## F-covered Si(100) at 3.4 F atoms/nm², starting from the clean p(2×2) buckled-dimer surface, 1.18 nm² supercell
r2SCAN+rVV10 results
remark: this method missed its lab check on level shifts
vacuum-level shift ΔE_vac from the unmodified surface, with the slab-interior potential as reference: 0.59 eV

## the reaction CHC(O)CF(O)O* → CHC(O)CFO* + O* on Cu(111)
harmonic transition-state theory on RPBE//rev-vdW-DF2 results
log10(k_1/s⁻¹), forward step, T = 200 °C: 10.9
log10(k_1/s⁻¹), forward step, T = 300 °C: 11.3
log10(k_1/s⁻¹), forward step, T = 400 °C: 11.6
log₁₀(k_−1/s⁻¹), reverse step, per site with θ = 1 for each reacting adsorbate, T = 300 °C: 2.9

## InGaZnO4 (amorphous, quench rate = 270 K/ps), O atom (bonded to 3 Ga; 2.79 Å from the defect) at an O vacancy holding one H (charge -1; as H on metal; the missing O was bonded to 1 In, 1 Ga and 2 Zn; nearest metals Ga at 1.9 Å, Zn at 2.4 Å, Zn at 2.5 Å, In at 2.9 Å and Ga at 3.4 Å)
LAK on r2SCAN geometries results
remark: such values missed their lab check; a learned potential made the glass; it may ionize in a larger cell; metals trap two of the electrons, and in HSE06 such forms are almost never as stable as charge +1
NQCC C_Q for ¹⁷O: 4.80 MHz

## clean TiN(100), surface Ti atom (bonded to 4 N, and to N of the adsorbate; 0.2 Å below the adsorbate-free surface's top heavy atom; one of 2 alike) beside adsorbed atomic N, adsorbate coverage of 0.86 per nm²
r2SCAN ΔSCF on r2SCAN+rVV10 geometries results
remark: its lab check passed, but had no case like this; its calibration, in a metal, may not carry over; a bond of the surface opens
E_B(Ti 2p3/2) (E_F = 0, calibrated to one experimental line): 454.65 eV

## bare Ru(0001), trimethylaluminium adsorbed on a full inhibitor layer of bis(dimethylamino)dimethylsilane (bound by SiMe2(NMe2)2 → SiC6H17N2* + ½ H2; 1.9 per nm²), less one molecule per cell,, 1.57 nm² cell
transition-state theory on rev-vdW-DF2//r2SCAN+rVV10 results
remark: not checked against measurements; with estimated vibrations
Arrhenius activation energy of molecular desorption at 250 °C: 1.66 eV
log10[k_des,mol (s⁻¹)] at 150 °C: -1.3
log10[k_des,mol (s⁻¹)] at 250 °C: 2.5
log10[k_des,mol (s⁻¹)] at 350 °C: 5.1

## reaction Ir(EtCp)(cod)* → Ir(cod)* + (EtCp)* on Ir(111) precovered with 0.6 (EtCp) per nm², 1.61 nm² cell, cod: 1,5-cyclooctadiene
optB88-vdW//rev-vdW-DF2 results
remark: the same calculation in rev-vdW-DF2 missed its lab check on clean surfaces' barriers; a lower path, on which other bonds change too, may exist; the saddle is mainly another motion than the bond's breaking; it binds differently on the clean surface; the clean surface's value is doubtful
change in transition-state energy from the clean surface, with both energies relative to the gas: 0.25 eV

## Cl⁺ elimination from BCl(PH3)⁺ in vacuum to yield B(PH3)
ωB97M-V//ωB97X-D3(BJ) results
remark: not checked against measurements; a ground state's spin is unsure
energy change on dissociation at 0 K: 10.85 eV

## C (Fd-3m), 90° Shockley partial, Burgers vector 1/6⟨112⟩, line along ⟨110⟩, glide plane (111), core structure: glide set, with the single-period reconstruction, dipole array with cores 12 Å apart
dielectric-dependent r2SCAN hybrid on r2SCAN geometries results
remark: not checked against measurements
E_core + E_el + E_SF per unit length of dislocation: 2.301 eV/Å